Calculated properties

C7H7N2NdO8 (P-1)
functional: r2SCAN+rVV10
Pugh ratio (K/G): 2.27
P-wave velocity V$_{P}$: 4.36 km/s
shear-wave speed c$_{s}$: 2.30 km/s
average speed of sound: 2.57 km/s
Debye temp.: 356 K
minimum lattice contribution to the thermal conductivity: 1.1 W/mK

PdSe$_{2}$O$_{5}$ (C2/c)
functional: r2SCAN+rVV10
Pugh ratio (K/G): 1.57
P-wave velocity V$_{P}$: 3.25 km/s
shear-wave speed c$_{s}$: 1.91 km/s
average speed of sound: 2.12 km/s
Debye temp.: 259 K
minimum lattice contribution to the thermal conductivity: 0.67 W/mK

AlNi$_{9}$Cr$_{2}$ (P4/mmm)
functional: r2SCAN
remark: metallic, and in good metals electrons carry most of the heat
Pugh ratio (K/G): 1.90
P-wave velocity V$_{P}$: 6.29 km/s
shear-wave speed c$_{s}$: 3.50 km/s
average speed of sound: 3.89 km/s
Debye temp.: 522 K
minimum lattice contribution to the thermal conductivity: 1.5 W/mK

Y7PtS5 (Cmcm)
functional: r2SCAN
remark: metallic, and in good metals electrons carry most of the heat
Pugh ratio (K/G): 1.90
P-wave velocity V$_{P}$: 5.24 km/s
shear-wave speed c$_{s}$: 2.92 km/s
average speed of sound: 3.25 km/s
Debye temp.: 342 K
minimum lattice contribution to the thermal conductivity: 0.77 W/mK

Mn$_{2}$MgSe$_{3}$ (Immm)
functional: r2SCAN
Pugh ratio (K/G): 1.65
P-wave velocity V$_{P}$: 5.00 km/s
shear-wave speed c$_{s}$: 2.89 km/s
average speed of sound: 3.21 km/s
Debye temp.: 351 K
minimum lattice contribution to the thermal conductivity: 0.81 W/mK

Y3Ge7 (Cmmm)
functional: r2SCAN
remark: metallic, and in good metals electrons carry most of the heat
Pugh ratio (K/G): 1.94
P-wave velocity V$_{P}$: 4.62 km/s
shear-wave speed c$_{s}$: 2.55 km/s
average speed of sound: 2.84 km/s
Debye temp.: 308 K
minimum lattice contribution to the thermal conductivity: 0.72 W/mK

Cs$_{2}$Ba$_{2}$C$_{3}$O$_{9}$ (I2$_{1}$3)
functional: r2SCAN
Pugh ratio (K/G): 2.68
P-wave velocity V$_{P}$: 3.78 km/s
shear-wave speed c$_{s}$: 1.89 km/s
average speed of sound: 2.12 km/s
Debye temp.: 243 K
minimum lattice contribution to the thermal conductivity: 0.63 W/mK

PdNi$_{2}$Ti$_{2}$ (P4/mbm)
functional: r2SCAN
remark: metallic, and in good metals electrons carry most of the heat
Pugh ratio (K/G): 2.42
P-wave velocity V$_{P}$: 5.98 km/s
shear-wave speed c$_{s}$: 3.09 km/s
average speed of sound: 3.46 km/s
Debye temp.: 432 K
minimum lattice contribution to the thermal conductivity: 1.2 W/mK

ZnCoCa (Cm)
functional: r2SCAN
remark: metallic, and in good metals electrons carry most of the heat
Pugh ratio (K/G): 1.91
P-wave velocity V$_{P}$: 4.61 km/s
shear-wave speed c$_{s}$: 2.56 km/s
average speed of sound: 2.85 km/s
Debye temp.: 319 K
minimum lattice contribution to the thermal conductivity: 0.77 W/mK

InZnY$_{6}$ (I4/mmm)
functional: r2SCAN
remark: metallic, and in good metals electrons carry most of the heat
Pugh ratio (K/G): 1.57
P-wave velocity V$_{P}$: 4.26 km/s
shear-wave speed c$_{s}$: 2.50 km/s
average speed of sound: 2.77 km/s
Debye temp.: 268 K
minimum lattice contribution to the thermal conductivity: 0.54 W/mK

Ni$_{2}$LaBaGe$_{4}$ (Amm2)
functional: r2SCAN
remark: metallic, and in good metals electrons carry most of the heat
Pugh ratio (K/G): 1.75
P-wave velocity V$_{P}$: 4.56 km/s
shear-wave speed c$_{s}$: 2.60 km/s
average speed of sound: 2.89 km/s
Debye temp.: 315 K
minimum lattice contribution to the thermal conductivity: 0.73 W/mK

KC$_{6}$HO$_{4}$Cl$_{2}$·2H$_{2}$O (P2$_{1}$/c)
functional: r2SCAN+rVV10
Pugh ratio (K/G): 2.02
P-wave velocity V$_{P}$: 4.31 km/s
shear-wave speed c$_{s}$: 2.35 km/s
average speed of sound: 2.63 km/s
Debye temp.: 347 K
minimum lattice contribution to the thermal conductivity: 0.99 W/mK

AgMgSr (Pnma)
functional: r2SCAN
remark: metallic, and in good metals electrons carry most of the heat
Pugh ratio (K/G): 2.34
P-wave velocity V$_{P}$: 3.53 km/s
shear-wave speed c$_{s}$: 1.84 km/s
average speed of sound: 2.06 km/s
Debye temp.: 202 K
minimum lattice contribution to the thermal conductivity: 0.44 W/mK

Ca2Al2Ge3 (C2/m)
functional: r2SCAN
remark: metallic, and in good metals electrons carry most of the heat
Pugh ratio (K/G): 1.63
P-wave velocity V$_{P}$: 5.26 km/s
shear-wave speed c$_{s}$: 3.06 km/s
average speed of sound: 3.39 km/s
Debye temp.: 357 K
minimum lattice contribution to the thermal conductivity: 0.79 W/mK

AgYCaTe$_{2}$Se (Cmcm)
functional: r2SCAN+rVV10
Pugh ratio (K/G): 2.06
P-wave velocity V$_{P}$: 3.73 km/s
shear-wave speed c$_{s}$: 2.03 km/s
average speed of sound: 2.26 km/s
Debye temp.: 224 K
minimum lattice contribution to the thermal conductivity: 0.48 W/mK

scheelite-type WBaO$_{4}$ (I4$_{1}$/a)
functional: r2SCAN
Pugh ratio (K/G): 2.41
P-wave velocity V$_{P}$: 3.94 km/s
shear-wave speed c$_{s}$: 2.04 km/s
average speed of sound: 2.28 km/s
Debye temp.: 265 K
minimum lattice contribution to the thermal conductivity: 0.68 W/mK